{"formula": "HgMg3Se2Te2", "sg": "R3m", "xc": "DFT-PBEsol", "mean electron mass [m_e]": 0.09}
{"formula": "CH3N3O2S", "sg": "P-1", "case": "[001] axis strained uniaxially by +1%", "xc": "HSE06+D3", "mean electron mass [m_e]": 5.15}
{"formula": "C7H3ClN2O2", "sg": "P-1", "case": "at 1.5 GPa", "xc": "DFT (LDA)", "remark": "doubtful", "mean electron mass [m_e]": 7.04}
{"formula": "Ca8BiAsTe4Br2", "sg": "C222", "xc": "DFT-HSE06", "mean electron mass [m_e]": 0.36}
{"formula": "Ba2BiTaO6", "sg": "C2/m", "case": "+3% biaxial strain in the (010) plane, other dimensions held", "xc": "HLE16", "remark": "doubtful", "mean electron mass [m_e]": 0.62}
{"formula": "HCl", "sg": "Pnma", "xc": "rev-vdW-DF2", "mean electron mass [m_e]": 0.47}
{"formula": "ZnCdH4F8", "sg": "F222", "xc": "EV93", "mean electron mass [m_e]": 0.53}
{"formula": "barium lithium phosphide BaLi4P2", "sg": "R-3m", "xc": "DFT-PBEsol", "mean electron mass [m_e]": 0.41}
{"formula": "BaSrInVO6", "sg": "F-43m", "xc": "DFT-r2SCAN", "mean electron mass [m_e]": 2.33}
{"formula": "intermetallic LiZrRhSn", "sg": "F-43m", "xc": "MGGAC", "mean electron mass [m_e]": 2.79}
{"formula": "magnesium copper silver iodide MgCuAgI4", "sg": "Ama2", "xc": "DFT-r2SCAN", "mean electron mass [m_e]": 0.26}
{"formula": "C10H4N2S2", "sg": "P-1", "case": "biaxial ε∥ = -0.5%, (010) plane", "xc": "HSE06+D3", "remark": "doubtful", "mean electron mass [m_e]": 2.25}
{"formula": "SiAsS3", "sg": "C2/m", "xc": "rev-vdW-DF2", "mean electron mass [m_e]": 0.53}
{"formula": "InGa7Se5S3", "sg": "P3m1", "case": "at 1.5 GPa", "xc": "r2SCAN+D3(BJ)", "mean electron mass [m_e]": 0.53}
{"formula": "Cd2InSbO6", "sg": "R3", "case": "[0001] axis strained uniaxially by +1.5%", "xc": "DFT-r2SCAN", "mean electron mass [m_e]": 0.19}
{"formula": "C4H12F4O2Se2Sn2", "sg": "P-1", "case": "at 1 GPa", "xc": "PBEsol+D3(BJ)", "mean electron mass [m_e]": 1.67}